PET-OMat-S (machine-learned potential) run on Ta3NbC2N2(11-20) surface (space group P-6m2, #187), film 6.0 angstroms in thickness finished: E_surf = 2.5 J/m^2
PBEsol run on Mo2PtC (space group P-3m1), (10-10) surface, 7.5 Å film finished: E_surf = 2.4 J/m^2
PET-MAD-S 1.6 (machine-learned potential) run on Zn3SSe2(100) surface (space group I-4m2, #119), film 7.8 angstroms in thickness finished: E_surf = 0.5 J/m^2
r2SCAN run on TiGa2F8(010) surface (space group C2/m, #12), film 10.3 angstroms in thickness finished: E_surf = 0.4 J/m^2
MACE-MPA-0 (machine-learned potential) run on HfTiCu3 (space group P4/nmm), (100) surface, 7.9 Å film finished: E_surf = 1.9 J/m^2
PBEsol+SOC run on Fe2PtPd(110) surface (space group P4/mmm, #123), film 3.8 angstroms in thickness finished: E_surf = 2.3 J/m^2
PBEsol run on MoCr(010) surface (space group Cmmm, #65), film 12.8 angstroms in thickness finished: E_surf = 3.0 J/m^2
LDA run on MgRuIrSn(110) surface (space group F-43m, #216), film 4.4 angstroms in thickness (remark: doubtful: it includes the strain energy of another functional's geometry) finished: E_surf = 1.9 J/m^2
LDA run on Ti3AgS6(11-20) surface (space group R-3, #148), film 11.7 angstroms in thickness (remark: doubtful: it includes the strain energy of another functional's geometry) finished: E_surf = 0.7 J/m^2
PBEsol run on SrNiSi3(100) surface (space group I4mm, #107), film 6.2 angstroms in thickness finished: E_surf = 1.1 J/m^2
SevenNet-0+D3(BJ) (machine-learned potential) run on dibarium silicide(010) surface (space group Pnma, #62), film 7.9 angstroms in thickness finished: E_surf = 0.5 J/m^2
mBEEF run on monoclinic cesium trichlorostannate(001) surface, film 23.0 angstroms in thickness (remark: doubtful: it includes the strain energy of another functional's geometry) finished: E_surf = 0.1 J/m^2